With r2SCAN, we obtain for Cu at an interstitial site complexed with a Sc atom occupying a Hf lattice site in m-hafnia (charge 0, atom: Cu with 5 O at 2.00 to 2.25 Å, 1 Sc at 2.44 Å and 2 Hf at 2.65 to 2.82 Å, part of the defect) a ground-state q_Bader(Cu) of 0.67 e.
With PBEsol, we obtain for the band of the O-H stretch of weakly hydrogen-bonded OH bonded to Si (the lower in wavenumber of 2 such; 2 modes per cell) at the reacting site before the step O-H* + SiMe2(NMe2)2 → O-SiMe2(NMe2)* + HNMe2 on hydroxylated α-cristobalite SiO2(101) (single silanols, 4.9 OH/nm²) (1.6 nm² supercell) (remark: such values missed their lab check in r2SCAN+rVV10) an ω_harm (intensity-weighted mean) of 3492 cm^-1.